Q: What does PET-OMat-S (machine-learned potential) give for the point defect Vac$_{Ni}^{0}$ in Sc$_5$RuNi$_2$ (I4/mcm) (32-atom cell, from the pure elements)?
A: The formation energy E$_f$ is 1.2 eV.

Task: estimate the DFT-LDA result for the (10$\bar{1}$0) Sc$_6$ZnTe$_2$ surface (P$\bar{6}$2m) (6.7 Å film).
Answer: N(E) within ~0.2 eV of E$_F$ 1.417 states/eV per atom

Task: estimate the SevenNet-0 (machine-learned potential) result for the (11$\bar{2}$0) NiAs-type AlP surface (P6$_3$/mmc) (10.7 Å film).
Answer: surface energy γ 0.6 J/m²

Q: What does r2SCAN meta-GGA give for the point defect Hf$_{Zr}$ (13-fold site) in Zr$_6$Sn$_2$O (P4/mnc) (1 in 24)?
A: The a-axis length is 6.135 angstrom, the c is 9.583 angstrom and the atomic volume change ΔΩ/Ω$_0$ is -0.163 %.

Task: estimate the DFT-LDA result for ordered Ta$_{0.25}$Nb$_{0.75}$Se$_2$ (P$\bar{3}$m1).
Answer: N(E) within ~0.4 eV of E$_F$ 0.516 states/eV per atom and mixing enthalpy with respect to P$\bar{3}$m1 TaSe$_2$ and P$\bar{3}$m1 NbSe$_2$ -1.188 meV atom⁻¹

Task: estimate the r2SCAN meta-GGA result for a neutral Ge vacancy (next to 4 Si) in SiGe (R3) (32-atom cell, Si-rich).
Answer: formation energy E$_f$ 2.1 eV

Q: What does BLYP give for a nanosheet of ScOBr?
A: The VBM depth below vacuum is 7.0 eV.

Task: estimate the WC result for Cs$_3$Au$_2$I (C2/c) (remark: doubtful).
Answer: conduction-band effective mass 0.74 m₀

Q: What does rVV10 give for the point defect Ge$_{Se}^{0}$ (site 1 of 5) in ordered Sn$_{0.6}$Ge$_{0.4}$Se$_2$ (P$\bar{3}$m1) (45-atom cell)?
A: The N(E) within ~0.4 eV of E$_F$ is 0.460 states/eV per atom.

Task: estimate the GAM result for CaMg$_2$AsP (Cmmm).
Answer: highest Γ-point phonon frequency of the simulation cell 346.3 cm-1

Task: estimate the vdW-DF result for ordered Ta$_4$NbMo$_{0.5}$W$_{0.5}$ (I4/mmm).
Answer: N(E) within ~0.4 eV of E$_F$ 1.160 states/eV per atom

Task: estimate the DFT (PBEsol) result for the (001) surface of Y2Ge3 (Immm) (12.5 Å film).
Answer: electron work function 2.3 eV

Task: estimate the r2SCAN meta-GGA result for NiBi$_4$ (P4/nbm).
Answer: N(E) within ~0.2 eV of E$_F$ 0.453 states/eV per atom

Task: estimate the r²SCAN+D3(BJ)-ATM result for a neutral C vacancy (next to 4 Si) in Ti2Si3C5 (Imm2) (50-atom cell, from the pure elements).
Answer: formation energy E$_f$ 2.9 eV

Q: What does PET-MAD-S 1.6 (machine-learned potential) give for Cd$_2$SnPbP$_4$ (I$\bar{4}$)?
A: The formation energy per atom is -0.1 eV atom⁻¹.

Q: What does DFT (PBEsol) give for the (100) surface of TiMn2Ga5 (I4/mmm) (5.7 Å film)?
A: The N(E) within ~0.2 eV of E$_F$ is 0.746 states/eV per atom, the spin polarization near the Fermi level is -14.82 % and the largest on-site spin moment is 3.144 μ_B.